Calculated properties

Within PBE0-D3(BJ), gaseous TaCl4(hmds) (hmds: bis(trimethylsilyl)amido) is found to have a min. d(Ta-Cl) (central atom–ligand) of 2.299 angstrom, an upper end of the range of central Ta to ligand Cl distances of 2.347 angstrom, a coordination bond length Ta-N, central atom to ligand of 1.905 angstrom, an IAO charge on the central Ta of 1.38 e and a Bader charge of the central Ta atom of 2.63 e.

gaseous [TaCl5]2 was studied in PBE0-D3(BJ), where its min. d(Ta-Cl) (central atom–ligand) equals 2.259 angstrom, its upper end of the range of central Ta to ligand Cl distances equals 2.550 angstrom, its IAO charge on the central Ta equals 1.26 e, its Bader charge of the central Ta atom equals 2.64 e and its internuclear distance between the central atoms equals 3.955 angstrom.

Within ωB97X-D3(BJ), gaseous TaCl4(StBu)⁻ (doublet, anion of: (tert-butanethiolato)tetrachlorotantalum) is found to have a distance from the Ta centre to the nearest ligand Cl atom of 2.343 angstrom, a maximum centre-to-ligand Ta–Cl distance of 2.424 angstrom, a R_Ta–S of 2.322 angstrom, a smallest angle between two Ta–Cl bonds at the same Ta atom of 88 deg, a maximum bond angle θ(Cl-Ta-Cl) of 172 deg and a smallest angle subtended at tantalum by its chlorine and sulfur neighbours of 86 deg.

Within ωB97X-D3(BJ), gaseous TaCl4(OH) (name: tetrachloro(hydroxo)tantalum) is found to have a distance from the Ta centre to the nearest ligand Cl atom of 2.280 angstrom, a maximum centre-to-ligand Ta–Cl distance of 2.341 angstrom, a R_Ta–O of 1.868 angstrom, a smallest angle between two Ta–Cl bonds at the same Ta atom of 90 deg, a maximum bond angle θ(Cl-Ta-Cl) of 178 deg and a smallest angle subtended at tantalum by its chlorine and oxygen neighbours of 88 deg.

Within ωB97X-D3(BJ), gaseous TaCl4(OEt)⁺ (doublet, cation of: tetrachloro(ethoxo)tantalum) is found to have a distance from the Ta centre to the nearest ligand Cl atom of 2.242 angstrom, a maximum centre-to-ligand Ta–Cl distance of 2.424 angstrom, a R_Ta–O of 1.773 angstrom, a smallest angle between two Ta–Cl bonds at the same Ta atom of 63 deg, a maximum bond angle θ(Cl-Ta-Cl) of 143 deg and a smallest angle subtended at tantalum by its chlorine and oxygen neighbours of 105 deg.

Within ωB97X-D3(BJ), gaseous TaCl5⁺ (doublet, cation of: tantalum pentachloride) is found to have a distance from the Ta centre to the nearest ligand Cl atom of 2.204 angstrom, a maximum centre-to-ligand Ta–Cl distance of 2.429 angstrom, a smallest angle between two Ta–Cl bonds at the same Ta atom of 63 deg and a maximum bond angle θ(Cl-Ta-Cl) of 151 deg.

Within PBE0-D3(BJ), gaseous TaCl4(dmp) (dmp: 3-dimethylaminopropyl) is found to have a min. d(Ta-Cl) (central atom–ligand) of 2.276 angstrom, an upper end of the range of central Ta to ligand Cl distances of 2.346 angstrom, a coordination bond length Ta-C, central atom to ligand of 2.183 angstrom, a coordination bond length Ta-N, central atom to ligand of 2.468 angstrom, an IAO charge on the central Ta of 1.38 e and a Bader charge of the central Ta atom of 2.58 e.

gaseous TaCl5(SMe2)⁻ (doublet, anion of: pentachloro(dimethyl sulfide)tantalum) was studied in ωB97X-D3(BJ), where its distance from the Ta centre to the nearest ligand Cl atom equals 2.360 angstrom, its maximum centre-to-ligand Ta–Cl distance equals 2.426 angstrom, its R_Ta–S equals 2.628 angstrom, its smallest angle between two Ta–Cl bonds at the same Ta atom equals 90 deg, its maximum bond angle θ(Cl-Ta-Cl) equals 176 deg and its smallest angle subtended at tantalum by its chlorine and sulfur neighbours equals 82 deg.

gaseous TaCl4(NHMe) (name: tetrachloro(methylamido)tantalum) was studied in ωB97X-D3(BJ), where its distance from the Ta centre to the nearest ligand Cl atom equals 2.296 angstrom, its maximum centre-to-ligand Ta–Cl distance equals 2.334 angstrom, its R_Ta–N equals 1.935 angstrom, its smallest angle between two Ta–Cl bonds at the same Ta atom equals 91 deg, its maximum bond angle θ(Cl-Ta-Cl) equals 177 deg and its smallest angle subtended at tantalum by its chlorine and nitrogen neighbours equals 88 deg.

Within ωB97X-D3(BJ), gaseous TaCl4(NSi2H6) (name: tetrachloro(disilylamido)tantalum) is found to have a distance from the Ta centre to the nearest ligand Cl atom of 2.296 angstrom, a maximum centre-to-ligand Ta–Cl distance of 2.336 angstrom, a R_Ta–N of 1.903 angstrom, a smallest angle between two Ta–Cl bonds at the same Ta atom of 88 deg, a maximum bond angle θ(Cl-Ta-Cl) of 174 deg and a smallest angle subtended at tantalum by its chlorine and nitrogen neighbours of 93 deg.